{"compound": "CH3Br", "space_group": "Cmc21, No. 36", "method": "r2SCAN with spin–orbit coupling", "energy separation of the spin-split valence bands [meV]": 59, "magnitude of the conduction-band spin splitting [meV]": 27}
{"compound": "LaMoO4Br", "space_group": "Pc, No. 7", "method": "r2SCAN", "volume per atom [Å^3/atom]": 16.7}
{"compound": "MoMnIrGe", "space_group": "F-43m, No. 216", "method": "r2SCAN", "interband ε2 at 0.5 eV": 17, "interband ε2 at 0.75 eV": 9.0, "interband ε2 at 1 eV": 25, "interband ε2 at 1.25 eV": 17, "interband ε2 at 1.5 eV": 16, "interband ε2 at 2 eV": 24}
{"compound": "Cu2(SeH)Se", "space_group": "C2/m, No. 12", "method": "r2SCAN+rVV10", "absorption cross section per unit volume of a small sphere in water from 400 to 700 nm [μm²/μm³]": 10, "absorption cross section per unit volume of a small sphere in water from 700 to 1350 nm [μm²/μm³]": 22}
{"compound": "Rb2LaUTe4", "space_group": "P2/m, No. 10", "method": "r2SCAN+rVV10", "b-axis hole effective mass [m_0]": 1.9, "mh at 4° to [100] [m_0]": 8.0}
{"compound": "V3AuN", "space_group": "Pm-3m, No. 221", "method": "r2SCAN", "remark": "metallic, and in good metals electrons carry most of the heat", "Pugh's ratio B/G": 1.59, "longitudinal speed of sound [km/s]": 6.09, "vt [km/s]": 3.56, "average sound speed v_avg [km/s]": 3.95, "θ_Debye [K]": 503, "minimum lattice contribution to the thermal conductivity [W/m-K]": 1.3}
{"compound": "SiAsSe3", "space_group": "R-3, No. 148", "method": "r2SCAN+rVV10", "occupation n_4s per As atom": 1.9, "As 4s-band center vs. VBM (occupied states) [eV]": -10.73, "occupation n_4p per As atom": 2.8, "occupation n_3p per Si atom": 2.4, "occupation n_4p per Se atom": 4.3, "Se 4p-band center vs. VBM (occupied states) [eV]": -3.13}
{"compound": "SrHf3As4", "space_group": "P63/mmc", "method": "r2SCAN", "CIELAB lightness L*": 69, "CIELAB a*": -4, "b* (CIELAB color)": 0.00, "C*ab": 4}
{"compound": "MgV4O8", "space_group": "Pm, No. 6", "method": "r2SCAN+U", "E_VBM − E_VBM(opposite spin) [eV]": 2.38, "conduction band edge splitting ΔEc between spin channels [eV]": 1.09}
{"compound": "Hf2Pd9Pt", "space_group": "P4/mmm, No. 123", "method": "r2SCAN", "average net Bader charge per Hf atom [e]": 1.85, "average net Bader charge per Pd atom [e]": -0.38, "average net Bader charge per Pt atom [e]": -0.31}
{"compound": "Pt3RhTe8", "space_group": "C2/m, No. 12", "method": "r2SCAN+rVV10", "DOS(EF) (with SOC) [per eV per atom]": 0.19}
{"compound": "La6Ag2CN", "space_group": "P21/c", "method": "r2SCAN", "occupation n_2p per C atom": 3.1, "EF-referenced center of mass of the occupied C 2p partial DOS [eV]": -1.50, "occupation n_2p per N atom": 4.0, "EF-referenced center of mass of the occupied N 2p partial DOS [eV]": -2.83}
{"compound": "β1-K2UF6", "method": "r2SCAN+U shifted to the HSE06 gap", "photon energy at which the direct absorption coefficient reaches 1 μm⁻¹ [eV]": 4.33, "computed E_onset − Eg [eV]": 0.76, "photon energy at which the direct absorption coefficient reaches 10 μm⁻¹ [eV]": 6.56, "direct contribution to the absorption coefficient at 589 nm [per μm]": 0.00, "ideal solar cell efficiency for a 0.5 μm thick absorber with direct absorption only [%]": 0.1}
{"compound": "K3UV2Se6", "space_group": "C2/m", "method": "r2SCAN+rVV10", "U spin moment magnitude (with SOC) [Bohr magnetons]": 1.74, "V spin moment magnitude (with SOC) [Bohr magnetons]": 2.34, "total spin moment M_spin with spin–orbit coupling (SOC) [μB per formula unit]": 6.91}
{"compound": "Ti2Ta4W", "space_group": "P-1, No. 2", "method": "r2SCAN", "average net Bader charge per Ti atom [e]": 0.97, "average net Bader charge per Ta atom [e]": -0.23, "average net Bader charge per W atom [e]": -1.02}
{"compound": "BiSbP", "space_group": "P-1, No. 2", "method": "r2SCAN+rVV10", "interband ε2 at 0.5 eV": 51, "interband ε2 at 0.75 eV": 34, "interband ε2 at 1 eV": 29, "interband ε2 at 1.25 eV": 31, "interband ε2 at 1.5 eV": 31, "interband ε2 at 2 eV": 28}